Calculated properties

| formula | theory | remark | shortest N–Ni bond length between adsorbate and surface [angstrom] | shortest Si–Ni bond length between adsorbate and surface [angstrom] | longest C–N bond in the adsorbed species [angstrom] | internal C-C bond length of the adsorbate [angstrom] | d(C–Si) in the adsorbate [angstrom] |
|---|---|---|---|---|---|---|---|
| SiC(CH3)(NCH3)2_ads on nickel (111) | rev-vdW-DF2 | some starts fell apart, so it may be short-lived | 1.93 | 2.17 | 1.50 | 1.53 | 2.06 |